According to DFT (PBEsol), a (010)-oriented film of Ni2Pt (~11 Å thick) has a lattice parameter a of 3.588 Å, a b of 3.679 Å, a ⟨dNN⟩ of 2.493 Å and a height difference Δz between the highest and lowest atoms of 9.002 Å.
According to hybrid DFT (HSE06), tellurium at the phosphorus position (site 2 of 6) in As2Mo3P6W (Cm) (on 1 of 18 sublattice sites) has a density of states within about 0.4 eV of the Fermi energy of 0.095 states/eV per atom.